Ta4SiTe4 (space group Pbam) / r2SCAN+rVV10 / dNN(Si–Si) 2.40 Å / shortest Ta–Si bond length 2.58 Å / shortest Ta–Te bond length 2.83 Å
monoclinic RhBi2 (space group C2/m) / r2SCAN+rVV10 / shortest Rh–Bi bond length 2.73 Å
YMn2O5 (space group Pbam) / r2SCAN+U / shortest Mn–O bond length 1.86 Å / shortest Y–O bond length 2.32 Å
monoclinic AmS2Br2 (space group C2/m) / r2SCAN+rVV10 / dNN(S–S) 2.00 Å / shortest Am–S bond length 2.83 Å / shortest Am–Br bond length 2.89 Å
GdAlO3 perovskite (space group Pnma) / r2SCAN / shortest Al–O bond length 1.90 Å / shortest Gd–O bond length 2.30 Å
trigonal HfAl4C4 (space group P-3m1) / r2SCAN / shortest Al–C bond length 1.92 Å / shortest Hf–C bond length 2.34 Å
Hg2SbF5 (space group P1) / r2SCAN+rVV10 / shortest Sb–F bond length 1.95 Å / shortest Hg–F bond length 2.29 Å / dNN(Hg–Hg) 2.58 Å
Ti6PdSb (space group Pm-3) / r2SCAN / dNN(Ti–Ti) 2.47 Å / shortest Ti–Pd bond length 2.84 Å / shortest Ti–Sb bond length 2.88 Å
skutterudite iridium triphosphide / r2SCAN / dNN(P–P) 2.24 Å / shortest Ir–P bond length 2.35 Å
C9H4ClErN2O8 (space group P-1) / r2SCAN+rVV10 / shortest N–H bond length 1.01 Å / shortest C–H bond length 1.08 Å / shortest C–O bond length 1.26 Å / shortest C–N bond length 1.31 Å / dNN(C–C) 1.38 Å / shortest O–Cl bond length 1.41 Å
florenskyite (TiFeP) / r2SCAN / shortest Fe–P bond length 2.30 Å / shortest Ti–P bond length 2.50 Å
NaAg2TcBr8 (space group P2/m) / r2SCAN+rVV10 / shortest Tc–Br bond length 2.51 Å / shortest Ag–Br bond length 2.65 Å / shortest Na–Br bond length 2.88 Å
monoclinic BaSe2F10 (space group C2/c) / r2SCAN+rVV10 / shortest Se–F bond length 1.77 Å / shortest Ba–F bond length 2.69 Å
monoclinic GdO2 (space group C2/m) / r2SCAN / dNN(O–O) 1.48 Å / shortest Gd–O bond length 2.28 Å
hexagonal Y2Ni12P7 (space group P-6) / r2SCAN / shortest Ni–P bond length 2.13 Å / shortest Y–P bond length 2.85 Å
Li2UCl6 (space group P-31c) / r2SCAN+rVV10 / shortest Li–Cl bond length 2.58 Å / shortest U–Cl bond length 2.63 Å
monoclinic ordered GdCBr0.5Cl0.5 (space group Cm) / r2SCAN+rVV10 / dNN(C–C) 1.33 Å / shortest Gd–C bond length 2.35 Å / shortest Gd–Cl bond length 2.77 Å / shortest Gd–Br bond length 2.90 Å
monoclinic CoMn4O8 (space group C2/m) / r2SCAN / shortest Mn–O bond length 1.90 Å / shortest Co–O bond length 1.91 Å
hexagonal Ba4Ta2O9 (space group P63/m) / r2SCAN / shortest Ta–O bond length 1.89 Å / shortest Ba–O bond length 2.63 Å
Ge2MoF8 (space group P-1) / r2SCAN+U+rVV10 / shortest Ge–F bond length 1.84 Å / shortest Mo–F bond length 1.91 Å
rhombohedral Tc2MnBe16 (space group R3m) / r2SCAN / dNN(Be–Be) 2.06 Å / shortest Mn–Be bond length 2.20 Å / shortest Tc–Be bond length 2.38 Å
cubic PbZrO3 (space group Pm-3m) / r2SCAN / shortest Zr–O bond length 2.08 Å / shortest Pb–O bond length 2.94 Å
MgNb2O6 (space group P42/mnm) / r2SCAN / shortest Nb–O bond length 1.98 Å / shortest Mg–O bond length 2.08 Å
Zr3P (space group P42/n) / r2SCAN / shortest Zr–P bond length 2.69 Å
Mo3MnGa2C2 (space group P3m1) / r2SCAN / shortest Mn–C bond length 2.02 Å / shortest Mo–C bond length 2.11 Å / shortest Mn–Ga bond length 2.66 Å / shortest Mo–Ga bond length 2.73 Å
rhombohedral CmI3 (space group R-3) / r2SCAN+rVV10 / nearest-neighbour distance d(Cm–I) 3.08 Å
tetragonal C10H8CdN2O4S (space group P-421m) / r2SCAN+rVV10 / shortest H–C bond length 1.08 Å / shortest N–C bond length 1.34 Å / dNN(C–C) 1.38 Å / shortest O–S bond length 1.48 Å / shortest Cd–O bond length 2.28 Å
monoclinic yttrium oxyorthogermanate (Y2GeO5) (space group C2/c) / r2SCAN / shortest Ge–O bond length 1.73 Å / shortest Y–O bond length 2.20 Å
pyrite-type MnSe2 (space group Pa-3) / r2SCAN / dNN(Se–Se) 2.39 Å / shortest Mn–Se bond length 2.70 Å
hexagonal HfSe (space group P-6m2) / r2SCAN / shortest Hf–Se bond length 2.72 Å
orthorhombic GaTeF (space group Pnnm) / r2SCAN+rVV10 / shortest Ga–F bond length 1.79 Å / shortest Ga–Te bond length 2.63 Å
orthorhombic NiPdTe2 (space group Immm) / r2SCAN+rVV10 / shortest Ni–Te bond length 2.54 Å / shortest Pd–Te bond length 2.67 Å